Computed values

formula, symmetry, case, method, result
NaCr2O4, C2/m, transition: Curie, "r2SCAN linear response, mean field", mean-field Curie temperature by linear response 565 K
BaOs2O6, Amm2, -, "r2SCAN linear response, Monte Carlo", Néel temperature by linear response 848 K
Li3La3HgTl2, P-62m, -, r²SCAN, calculated band gap 0.00 eV
WMnB2, Amm2, -, r²SCAN, energy of formation -0.44 eV per atom
ordered Sr0.2Ca0.8O, I4/m, -, HSE06, volume 14.5 Å³ per atom
TiNiGe, P63mc, -, r²SCAN, energy of formation -0.71 eV per atom
LaAu3I6, R-3, -, HSE06, calculated least direct gap 3.35 eV
LiNi2MnO6, C2, -, r2SCAN+U, net moment 0.00 μB per atom